First-principles data

Crystal	Symmetry	Case	Functional	Remark	Formation enthalpy [eV]
NbPS	Immm	neutral V(Nb) center, 30-atom supercell, referenced to the pure elements	DFT (r2SCAN)	doubtful: it includes the strain energy of another functional's geometry	2.3
GaBSb2	P-4m2	neutral Sb(i) center, 32-atom supercell, referenced to the pure elements	TPSS	doubtful: it includes the strain energy of another functional's geometry	2.7
HfZrCN	R3m	neutral He interstitial, 28-atom cell, from the pure elements	DFT (PBEsol)	-	3.9
Ge2SbAlTe5	P3m1	neutral V(Te) center (next to 3 Ge and 3 Sb), 36-atom supercell, referenced to the pure elements	DFT-LDA	doubtful: it includes the strain energy of another functional's geometry	2.0